First-principles data

Crystal  System  Method  Remark  Core-level C 1s binding-energy shift (relative to C bonded to 3 H and C in gaseous Ga(NEt2)3) [eV]
OH-terminated α-cristobalite SiO2(101) bearing 4.9 single Si–OH groups per square nanometer  C atom (in C12H31GaN3; bonded to 3 H and C; C-C 1.51 Å) of reacted Ga(NEt2)3 (turned into C12H31GaN3 (with H from the slab, on O)), surface concentration Γ = 0.61 nm⁻²  HSE06 ΔSCF on r2SCAN+rVV10 geometries  not checked against measurements; other products may be lower  1.06